| formula | symmetry | system | functional | remark | result |
|---|---|---|---|---|---|
| HfIrSb | P-42m | - | PET-OMat-S (machine-learned potential) | - | modulus of rigidity (Hill average) 62.31 GPa; VRH-averaged elastic modulus E 163.3 GPa; elastic stiffness c11 233.0 GPa; elastic stiffness c12 101.9 GPa; elastic stiffness c13 100.4 GPa; elastic stiffness c33 221.8 GPa |
| CaAg2GeSi(100) surface | I4mm | 8.5 Å film | r²SCAN | - | workfunction 3.89 eV |
| ScIrNiIn | F-43m | neutral Sc-on-Ir antisite, 32-atom cell, from the pure elements | MACE-MPA-0 (machine-learned potential) | - | formation energy E_f 1.62 eV |
| Hf3SnS8 | P2/m | Hf-site La (site 1 of 2), 1 in 6 | HSE06+D3(BJ) | - | computed widest band gap in the vicinity of the Fermi level 0.877 eV; computed ε(lowest unoccupied) − ε(highest occupied) 0.000 eV |
| Ta3Ir2PdGaAlIn | Pm | - | PBEsol | - | atomic volume 15.9 Å3/atom |
| FeAlGe(001) surface | P4/nmm | 16.4 Å film | mTASK | - | DOS near EF (about ±0.2 eV) 0.463 states/eV per atom |
| Hf2Ta2V3C7 | R3m | - | v2-sregTM | - | DOS near EF (about ±0.4 eV) 0.370 states/eV per atom |
| WMo5Ir4Pt2 | Pmm2 | neutral Mo vacancy (site 3 of 5), 48-atom cell | HSE06 | - | DOS near EF (about ±0.4 eV) 0.542 states/eV per atom |
| Y4PtAu3 | Pmm2 | Au-site Zn (site 1 of 3), 1 in 12 | r²SCAN+SOC | - | DOS near EF (about ±0.4 eV) 0.629 states/eV per atom |
| TiHf2NbC4 | R3m | neutral C vacancy (next to 6 Hf), 32-atom cell, from the pure elements | PET-OMat-S (machine-learned potential) | - | formation energy E_f 1.28 eV |
| Ba4SrIn6 | P-6m2 | - | r²SCAN | - | lattice parameter a 6.350 Å; unit cell dimension c 11.38 Å |
| V | - | (111)-cut slab, about 8 Å thick, with Ti for the outermost V | LDA | - | DOS near EF (about ±0.2 eV) 1.774 states/eV per atom; largest single-site spin moment (m_max) 0.000 Bohr magnetons |
| HfCo4Zn8 | C2/m | neutral H at an interstitial site, 26-atom cell | r²SCAN | - | DOS near EF (about ±0.4 eV) 0.453 states/eV per atom; spin polarisation of the electronic states near the Fermi level -19.39 %; net spin magnetization integrated over the cell 11.24 Bohr magnetons; largest single-site spin moment (m_max) 1.530 Bohr magnetons |
| Sc6Te2Se | C2/m | neutral Se self-interstitial, 27-atom cell, from the pure elements | PBEsol | - | formation energy E_f -1.02 eV |
| Na6TeSeH2 | Fm-3m | - | HSE06 | - | hole conductivity effective mass (directional harmonic mean) 0.900 m_e; modulus of rigidity (Hill average) 20.58 GPa; VRH-averaged elastic modulus E 50.40 GPa; enthalpy of mixing ΔH_mix from the Pm-3m end members Na3TeH and Na3SeH 7.532 meV atom⁻¹; Poisson's ratio (Voigt–Reuss–Hill average) 0.225; longitudinal sound speed in the polycrystalline material 4.467 km/s |
| InGeGaTe3(11-20) surface | P3m1 | 8.4 Å film | MS1 | doubtful: it includes the strain energy of another functional's geometry | specific surface energy 0.18 J/m² |